- ceria (CeO2) (Fm-3m), B on O's site: DD-RSH-CAM (remark: this charge state isn't settled) nearest-neighbor B-O distance (charge state +5) 1.36 Å, magnitude of the B displacement from its lattice site for defect charge +5 1.47 Å, nearest-neighbor B-O distance (charge state +2) 1.36 Å, magnitude of the B displacement from its lattice site for defect charge +2 0.98 Å, nearest-neighbor B-Ce distance (charge state -3) 2.31 Å, magnitude of the B displacement from its lattice site for defect charge -3 0.00 Å
- zircon (ZrSiO4), B-on-Zr substitution (B_Zr): DFT-HSE06 nearest-neighbor B-O distance (charge state -1) 1.38 Å, magnitude of the B displacement from its lattice site for defect charge -1 1.44 Å